Calculated properties

Within transition-state theory on r²SCAN+rVV10, the reaction Mo(NtBu)2(NMe2)2 → Mo(NtBu)(NMe2)2* + NtBu* (Mo(NtBu)2(NMe2)2 = bis(tert-butylimido)bis(dimethylamido)molybdenum) at a full inhibitor layer of acetic acid (bound by AcOH → C2H3O2* + ½ H2; 7.4 per nm²), less one molecule per cell, on W (110), bare (1.48 nm² supercell, gas pressure 10 Pa) (remark: not checked against measurements; a surface atom is drawn up, over an unknown barrier; from a constrained structure, not a true saddle; the final products' energy is unknown; the inhibitors move aside, over an unknown barrier; with estimated vibrations) is found to have a log10(net TOF / s⁻¹) at 150 °C, without competing reactions of -103.1, a log10(net TOF / s⁻¹) at 250 °C, without competing reactions of -84.7 and a log10(net TOF / s⁻¹) at 350 °C, without competing reactions of -72.1. Within r²SCAN ΔSCF on r²SCAN+rVV10 geometries, a surface F atom (bonded to 2 Al; 0.1 Å above the adsorbate-free surface's top heavy atom) beside intact adsorbed TaCl5 on non-crystalline Al2O3 carrying 7.2 fluorine atoms per nm² of surface (coverage = 0.90/nm2) (remark: its lab check passed, but had no case like this; one small patch, and a learned potential made the glass; the surface is metastable, as it has a lower form; a bond of the surface opens) is found to have an E_B(F 1s) (adsorbate-free surface E_vac = 0, calibrated to one experimental line) of 692.90 eV.